Computed values

## Zr₂Zn₃Al₃ (Pmmm), +1.5% (100) biaxial strain
PET-MAD-S 1.6 (machine-learned potential) results
energy relative to the unstrained cell: 3.686 meV/atom
mean in-plane stress, positive in tension: 2.272 GPa